DFT results

| compound | system | method | remark | ΔPE at 419.8 fs [eV] |
|---|---|---|---|---|
| hydroxylated monoclinic HfO2(-111), with 2.3 terminal OH, 2.3 bridging OH and 2.3 H2O per nm² | one impact of a neutral 50 eV Ar atom, incident along the normal, aimed at a point 0.1 Å from the highest Hf atom, on a line that passes 1.78 Å from O 1.0 Å below the top and 0.10 Å from Hf 2.1 Å below the top, slab at 0 K, depths below the host's highest atom, negative above it | r²SCAN molecular dynamics | the pseudopotentials make the closest collision's repulsion too high; the total energy wasn't well conserved; one trajectory, not a mean | 12.55 |